Calculated properties

Crystal  Symmetry  System  Method  Calculated band-gap energy [eV]  expt.
GaAl<sub>2</sub>AsSb<sub>2</sub>  P3m1, #156  -  DFT-HSE06  0.44  -
BaAg<sub>2</sub>SiS<sub>4</sub>  I222, #23  with the lattice vectors of BaAg<sub>2</sub>SiSe<sub>4</sub>  DFT-r2SCAN  1.32  unstrained BaAg2SiS4 (tetragonal, I-42m): band gap 2.2 eV
ZrTi<sub>4</sub>NbN<sub>6</sub>  P3m1, #156  -  DFT-HSE06  0.00  -
MgSn  Pm-3m, #221  with the lattice vectors of InSn  DFT-PBEsol  0.00  -
Sr<sub>4</sub>Mg<sub>2</sub>Sb<sub>3</sub>As  Cm, #8  -  DFT-HSE06  1.47  -
MgCd<sub>2</sub>Zn<sub>2</sub>O<sub>5</sub>  Imm2, #44  -  HISS  2.57  -
Nb<sub>2</sub>CrMn  Fm-3m, #225  -  HSEsol  0.00  -
MgZnSn<sub>2</sub>As<sub>4</sub>  I-4, #82  with the lattice vectors of MgCdSn<sub>2</sub>As<sub>4</sub>  LAK  0.64  -
hexagonal-diamond Ge  P63/mmc  -3% uniaxial strain along [1-100]  HLE17  0.00  -
MoRuIrO<sub>6</sub>  P3m1, #156  (0001) biaxial strain, ε = -1%  revTPSS  0.00  -
FrKF<sub>2</sub>  R-3m, #166  (0001) biaxial strain, ε = -2.4%  DFT-HSE06  6.99  -
Sc<sub>2</sub>S  P4/nmm, #129  -  SG4  0.00  -